r2SCAN+rVV10 predicts that a C atom (in C4H10BO2; bonded to 2 H, O and C; one of 2 alike) of the adsorbed product of the step O-H* + B(OEt)3 → O-B(OEt)2* + EtOH on SiO2(101) (α-cristobalite, single SiOH: 4.9 nm⁻²) (surface coverage 0.61 nm⁻²) (remark: the product may have lower forms) has a bond length C-H of 1.09 Å, a bond length C-O of 1.44 Å, a bond length C-C of 1.51 Å and a height above the adsorbate-free surface's top heavy atom of 1.5 Å.

PBE0-D3(BJ)/SMD//B3LYP-D4 with no outer waters predicts that the aqueous conversion of [Cu(C3H4N2)2(OH)(H2O)2]⁺ (square pyramidal, doublet, ligand bound by 2 ring N, protonated at ring N ×2) to [Cu(C3H4N2)2(OH)(H2O)]⁺ (square planar, doublet, ligand bound by 2 ring N, protonated at ring N ×2) (balanced by liquid water; ligand, in any protonation state: imidazole) (remark: not checked against measurements) has a standard Gibbs energy change at 25 °C of -1.2 kJ/mol.

PBEsol on r2SCAN+rVV10 geometries gives an antipolar o-Hf0.5Zr0.5O2 (001) film (Pbca, freestanding, 6 cation layers thick) (Miller indices for a 10.0 × 5.2 × 5.1 Å cell, alternating Hf and Zr planes, unpassivated, 2 Y_Hf + 1 V_O per 53 Å² cell, dopants in the surface cation layer) (remark: not checked against measurements; includes a lasting rearrangement of the host) a solution energy (taking up bixbyite Y2O3 and giving off monoclinic HfO2) of -0.332 eV per Y and a change on doping in the vacuum-level step (face near the dopants minus far face) of -0.10 eV.

RPBE gives a regular Hf-O bond near the interface of orthorhombic Hf0.5Zr0.5O2(100) on amorphous Al2O3 (0.0 Å into the amorphous Al2O3 from interface 1, total charge 0, reaction: among the atoms of Hf-O + H2O, a step that breaks Al-O, Al-O, Al-O and O-H and forms Zr-O, Hf-O, Al-O, Al-O, Al-O and O-H) (remark: one path at one site in one model; not checked against measurements) a reaction energy (final less initial state) of 0.36 eV.

DFT (r2SCAN) gives an O atom (bonded to 3 Al at 1.81 to 1.99 Å and 1 Ta at 2.19 Å; 2.0 Å into the amorphous Al2O3 from the electrode's outer plane) in a stack of Al2O3 (amorphous) contacted on both sides by TaN(001) (remark: one small model of the interface; the stack has a lower, rebuilt form) a Bader charge of O (ground state) of -1.66 e and a gain of electrons on the atom with a core hole (in the bands within about 1 eV of the Fermi level) of -0.01.

RPBE on r2SCAN geometries gives the recoil ejection of Cl from the surface of hydroxylated monoclinic HfO2(001), with 7.6 bridging OH per nm², then modified (OH replaced by Cl: 0.9 per nm²) (chlorine at the very top of the slab, attached through 2 Cl–Hf bonds, recoiling perpendicularly outward, 0 K, 1.06 nm² cell) (remark: not checked against measurements) a frozen-atom removal energy (to take neutral Cl far away with every atom frozen) of 4.77 eV.

CCSD(T)//ωB97X-D3(BJ) gives the gas-phase protolysis Hf(CH3O)(NH2)3 + NH3 → Hf(NH2)4 + CH3OH (remark: the same calculation in ωB97M-V missed its lab check on activation energies; the saddle lies below the separated products; its basis overbinds saddles with such heavy atoms, so the barrier is probably too low) an activation enthalpy at 298 K (from separated reactants, singlet path) of 33.0 kJ/mol.

harmonic transition-state theory on r2SCAN+rVV10//rev-vdW-DF2 gives Cl–H bond scission in adsorbed HCl on Ru(0001) with a Cl precoverage of 6.9 × 10^14 cm⁻² (A = 1.02 nm²) (remark: the same calculation in rev-vdW-DF2 missed its lab check on clean surfaces' barriers; the saddle is mainly another motion than the bond's breaking) a log10 of the backward rate constant in s⁻¹ (300 °C, per site at unit coverages) of 4.9.

r2SCAN+rVV10 predicts that Hf0.5Zr0.5O2 + 6.25 at.% Lu (cation basis), orthorhombic Pbca, antipolar, with 1.56% of O sites empty to balance the dopant charge (εxx = εyy = +2% referred to the polar phase's (111) plane, this phase's own lowest-energy orientation, one SQS realization, Hf15Zr15Lu2O63) has an effective coordination number of Lu of 6.4, a mean bond length of Lu of 2.236 Å, an effective coordination number of Hf of 6.7, a mean bond length of Hf of 2.145 Å, an effective coordination number of Zr of 6.7 and a mean bond length of Zr of 2.158 Å.

DFT (PBEsol) predicts that MoP (P-6m2) (WC-type structure, in shear on (0001) along [2-1-10], other stresses relaxed) (remark: the same calculation in r2SCAN missed its lab check; in r2SCAN an instability sets in before the peak) has an ideal shear strength (first peak of the true stress) of 29.1 GPa.

hybrid DFT (HSE06) predicts that C on O's site next to Ca on Ga's site in beta-Ga2O3 (C2/m) (charge 0, spin 1/2, on the O site with 3 Ga at a mean 1.91 Å and the Ga site with 6 O at a mean 2.00 Å, about C1 symmetry, nucleus: O with 3 Ga at 1.83 to 1.99 Å, 2.71 Å from the atom with the most spin) has an isotropic ¹⁷O hyperfine coupling a of -23.5 MHz, an axial ¹⁷O hyperfine coupling b (A∥ = a + 2b) of -4.75 MHz, a quadrupole coupling eQVzz/h of ¹⁷O of 4.75 MHz, a field-gradient asymmetry η of 0.84, a net spin on the atom (in its Voronoi cell) of 0.029 electrons and a net s spin on the atom (in its PAW sphere) of 0.003 electrons.

hybrid DFT (HSE06) gives tantalum on the silicon site in zinc-blende Si0.5Ge0.5 (an ordered alloy, charge -1, spin 1, about Td symmetry, nucleus: Ta with 4 Ge at 2.52 Å, part of the defect and with the most spin) (remark: transition-metal guests' couplings missed their lab check; the orbital term is left out, and may be large; the isotropic part lacks core polarization; in a test radical the isotropic part was over 25% off the all-electron value) an axial ¹⁸¹Ta hyperfine coupling b (A∥ = a + 2b) of 0.00 MHz.

HSE06 on r2SCAN+rVV10 geometries gives polar orthorhombic (Pca21) Hf0.5Zr0.5O2 with La on 12.5% of the cation sites and compensating vacancies on 3.12% of the O sites (clamped to the polar phase's (001) plane at 0% biaxial strain, in its own lowest orientation, one quasi-random Hf14Zr14La4O62 cell) (remark: not checked against measurements) an energy relative to the polar Pca21 film of 0.0 meV per formula unit.

r2SCAN with a full core hole predicts that an O atom (neighbours Ga at 1.81 Å (which has 4 O), Ga at 1.97 Å (6 O), In at 2.16 Å (6 O)) in a-InGaZnO (In:Ga:Zn = 2:3:1) (melt-quench model no. 4, without defects, 1 eV smearing, energy calibration from the experimental ZnO peak position) (remark: not checked against measurements; a learned potential made the glass) has a peak cross-section of the O K-edge absorption (1st of 2 peaks) of 0.96 Mb and a peak cross-section of the O K-edge absorption (2nd of 2 peaks) of 1.03 Mb.

r2SCAN+rVV10 gives the etch step *Ga + *AsH2 + HF(g) → *Ga-F + AsH3(g) (HF turning AsH2 into AsH3; once the site has reacted with 2 HF) on (110) face of GaAs with no preadsorbed species (in-plane cell area of 1.35 nm²) a change in the cell's outward dipole (at the transition state, from the surface before the step) of 0.29 e Å and a change in the cell's outward dipole (after the step, with any gaseous product gone, from the surface before the step) of -0.09 e Å.

DFT (PBEsol) predicts that CaO:Ba (rock salt, 1 Ba_Ca in 16 f.u.) (σ = 0, SG Im-3m, axes labelled so that apc ≤ bpc ≤ cpc) (remark: the same calculation in r2SCAN+rVV10 missed its lab check) has a soft-mode frequency along a of 223 cm-1, a soft-mode frequency along b of 223 cm-1, a soft-mode frequency along c of 223 cm-1, a soft-mode share of the ionic permittivity along a of 0.65, a soft-mode share of the ionic permittivity along b of 0.65 and a soft-mode share of the ionic permittivity along c of 0.65.

DFT (r2SCAN) gives a Si dangling bond (backed by two Si and one Ge, a centre of the Pb family) near the interface of SiO2 on Si0.75Ge0.25(001) coherently strained to Si (0.9 Å into the Si0.75Ge0.25 from interface 1, total charge 0, reaction: Si-H + NH3 → Si-NH2 + H2) (remark: one path at one site in one model; only H's modes are counted, with one too many at the saddle; not checked against measurements) a zero-point correction to the forward barrier (with hydrogen) of -0.089 eV, a zero-point correction to the forward barrier (with deuterium) of -0.063 eV, a zero-point correction to the reverse barrier (with hydrogen) of 0.071 eV, a zero-point correction to the reverse barrier (with deuterium) of 0.050 eV, a zero-point correction to the reaction energy (with hydrogen) of -0.160 eV and a zero-point correction to the reaction energy (with deuterium) of -0.113 eV.

RPBE predicts that In_2 cluster adsorbed on Rh(111) (most stable cluster geometry obtained, surface reaction not included) (remark: the same calculation in r2SCAN+rVV10 missed its lab check) has a binding energy per atom against isolated adatoms (positive if bound) of 0.01 eV, an energy to detach one atom as an isolated adatom of 0.01 eV and a binding energy per atom against free atoms (positive if bound) of 2.88 eV.

hybrid DFT (HSE06) predicts that a defect pair of arsenic on the nitrogen site and lithium on the gallium site in GaN (charge +1, spin 1/2, about C1 symmetry, nucleus: Ga with 4 N at 1.91 to 2.26 Å and 1 Li at 2.51 Å, 4.02 Å from the atom with the most spin) (remark: a lower, rearranged state exists; the isotropic part lacks core polarization) has an isotropic ⁶⁹Ga hyperfine coupling a of 14.4 MHz and an axial ⁶⁹Ga hyperfine coupling b (A∥ = a + 2b) of 2.08 MHz.

hybrid DFT (HSE06) predicts that La on Hf's site next to a vacancy of O in HfSiO4 (I41/amd) (in its lowest form at each charge) (remark: the supercell may bias an open shell's anisotropy; not checked against measurements) has a change in formation energy at a hydrostatic volume change of -1.5% (charge -2, Fermi level at the valence band top) of 303 meV, a change in formation energy at a hydrostatic volume change of +1.5% (charge -2, Fermi level at the valence band top) of -316 meV, a change in formation energy at -2% biaxial strain in the (001) plane (charge -2, Fermi level at the valence band top) of 383 meV, a change in formation energy at +2% biaxial strain in the (001) plane (charge -2, Fermi level at the valence band top) of -420 meV, a change in formation energy at -1% strain under uniaxial stress along [100] in the most favourable orientation (charge -2, Fermi level at the valence band top) of 41 meV and a change in formation energy at +1% strain under uniaxial stress along [100] in the most favourable orientation (charge -2, Fermi level at the valence band top) of -146 meV.

DFT (LDA) gives Ba/W co-substituted Pca2₁ Hf0.5Zr0.5O2 (Ba on 3.12% of cation sites, W on 3.12% of cation sites) (zero stress, single Hf15Zr15BaWO64 SQS cell, homogeneous polarization switching with polar and spacer layers interchanged) (remark: not checked against measurements) a switching barrier of 47.5 meV per formula unit, an energy of the reversed state relative to the start, with the dopants left in place of -1.0 meV per formula unit and a spontaneous polarization (half the charge switched along c) of 55.6 μC/cm².

hybrid DFT (HSE06) gives scandium on the hafnium site in ordered Hf0.5Zr0.5O2 (Pc) (polar orthorhombic structure, Hf and Zr in alternate (001) atomic planes, charge +1, spin quantum number 1, close to C1 point symmetry) (remark: a lower, rearranged state exists) a net spin on all the Hf atoms of -0.02 electrons, a net spin on all the O atoms of 2.08 electrons, a net spin on all the Sc atoms of -0.02 electrons and a net spin on all the Zr atoms of -0.04 electrons.

r2SCAN+rVV10 predicts that HBr on O-precovered Pt(111) (quarter monolayer, fcc hollows, 2×2 periodicity) (adsorbed without dissociation, 0.94/nm²) (remark: not checked against measurements; at best metastable, as a reacted form is lower in r2SCAN+rVV10) has an adsorption energy (negative if bound) of -0.59 eV.

r2SCAN+rVV10 with HSE06 band edges gives vanadium (V, which isn't a vacancy) on In's site in zinc-blende InSb (F-43m) (with the pure elements as reservoirs) (remark: an unsure finite-size correction; not checked against measurements) a formation energy with Fermi level in mid gap of 1.12 eV and a most stable charge with Fermi level in mid gap of 0.00 e.